Computed values

Crystal	Space group	Case	Functional	Remark	Highest stable charge state [e]	Lower end of the stable charge-state range [e]
diamond cubic Si	Fd-3m	Ni on Si's site	r2SCAN with HSE06 band edges	a further charge may be stable; this method missed its lab check	0.00	-1